r²SCAN with HSE06 band edges gives Nb_Mo in scheelite-type CaMoO4 (in the growth environment that most promotes this defect) (remark: further charges may be stable) a formation energy with Fermi level at valence band top (charge +1) of 0.64 eV, a formation energy with Fermi level at valence band top (charge 0) of 1.77 eV and a formation energy with Fermi level at valence band top (charge -1) of 3.21 eV.
r²SCAN shifted to the HSE06 gap gives tetragonal Na2Ca2F7 (P-4m2) a refractive index at 589 nm of 3.02.
r²SCAN predicts that YAu2Zn2Ga (P-3m1) has a field gradient Vzz (Au) of 18.7 ×10²¹ V/m², a field gradient's asymmetry (Au) of 0.00, a quadrupole coupling size (Au) of 248 MHz and a highest NQR line (Au) of 124 MHz.
r²SCAN predicts that the 197Au nuclear gamma resonance (NGR) spectrum of tetragonal YAuGa3 (I4mm) has a quadrupole splitting (Au) of -1.14 mm/s, a field gradient Vzz (Au) of -10.7 ×10²¹ V/m² and a field gradient's asymmetry (Au) of 0.00.